First-principles data

We ran DFT (r2SCAN) on orthorhombic Dy₂TiO₅ (Pnma) and found that its specific heat at constant volume at 298 K is 0.340 kJ/(kg K).
When trigonal Ag₂InAlO₄ (P3̄m1) is calculated with DFT (r2SCAN), the static dielectric constant ε0 is 9.8.
We ran r2SCAN+U+rVV10 on monoclinic Fe(BF₄)₂ (C2/m) and found that its volume per atom is 11.3 Å3/atom.
When orthorhombic BaSi₆ON₈ (Imm2) is calculated with DFT (r2SCAN), the root-mean-square displacement of Ba along one axis at 298 K is 0.105 Å, the root-mean-square displacement of Si along one axis at 298 K is 0.053 Å, the root-mean-square displacement of O along one axis at 298 K is 0.079 Å and the root-mean-square displacement of N along one axis at 298 K is 0.069 Å.